Simulation summary

Q: What does r²SCAN give for ReAuO₄ [Cmcm, No. 63]?
A: The average LO phonon energy is 54 meV, the electronic dielectric constant used for the polaron calculation is 3.99 and the static dielectric constant used in the polaron calculation is 4.9.

Task: estimate the r²SCAN result for CuBa₂O₄ [I4/mmm, No. 139].
Answer: E_f -1.93 eV per atom